Task: estimate the B1WC result for AlGaTeSSe (space group Pc) (+3.38% shear strain between [100] and [010]).
Answer: theoretical band gap 2.76 eV

Task: estimate the HSE06 result for Ru2PtAl3 (space group P4/mmm) (at p = 5 GPa).
Answer: theoretical band gap 0.00 eV